LaAuZn2 (space group Amm2) by r2SCAN meta-GGA => La 5d orbital occupancy per atom 2.8, La 5d-band center vs. E_F (occupied states) -2.43 eV, La 4f orbital occupancy per atom 0.2, La 4f-band center vs. E_F (occupied states) -1.72 eV, Au 5d orbital occupancy per atom 9.6, Au 5d-band center vs. E_F (occupied states) -4.87 eV